Simulation summary

When ordered Hf$_{0.5}$Zr$_{0.25}$Ti$_{0.25}$O$_2$ [C222] (+3.6% (001) biaxial strain) is calculated with DFT-PBEsol, the maximum first-shell bond length around zirconium is 2.122 Å and the strain along the (001) plane normal is -4.400 %.

We ran DFT-PBE on Cd [I4/mmm] and found that its density of states N(E) averaged over approximately E$_F$ ± 0.2 eV is 0.321 states/eV per atom and its average Fermi velocity is 13.80 10⁵ m/s.